| Compound | Space group | System | Method | Remark | Result |
|---|---|---|---|---|---|
| quadruple perovskite CaCu3Mn4O12(310) surface | - | terminated by Cu (out of Cu2Mn2), with 3 O beneath, from the bulk band edges | DFT (r2SCAN) | - | ionization potential 5.4 eV |
| Cd4TeSeS2 | I-42m | (001) surface, ending in half a plane of Cd over 2 S, from the bulk band edges | hybrid DFT (HSE06) | - | ionization potential 5.9 eV |
| Ir0.746Pd0.254 | Fm-3m | chemically disordered alloy | DFT (r2SCAN) | - | cell volume per atom 14 Å³/atom |
| wurtz-stannite Cu2MnSiSe4(010) surface | - | terminated by 2 Se, with 2 Cu beneath, from the bulk band edges | DFT (r2SCAN) | - | ionization potential 5.1 eV |
| Ti3Ni4Sb4(001) surface | I-42m | TiSb2-terminated, with 2 Ni beneath and, on the other side, terminated by 2 Ni, with Sb beneath | DFT (r2SCAN) | - | surface energy averaged over both terminations 1.78 J/m2; mean tensile surface stress τ (in-plane average) 1.1 N/m |
| BiNb3O9 | P21/m | - | DFT (r2SCAN) | - | dNN(Nb–O) 1.83 Å; dNN(Bi–O) 2.41 Å |
| anatase TiO2 | I41/amd | Ca on Ti's site | hybrid DFT (HSE06) | further charges may be stable | (2+/2-) CTL above the VBM 1.14 eV; (2+/2-) CTL below the CBM 2.53 eV |
| RuPdAl2(100) surface | P4/mmm | terminated by half a layer of RuPd, with 2 Al beneath | DFT (r2SCAN) | - | outward shift δz of outer Ru atoms with respect to mid-slab -0.12 Å; outward shift δz of outer Pd atoms with respect to mid-slab -0.21 Å |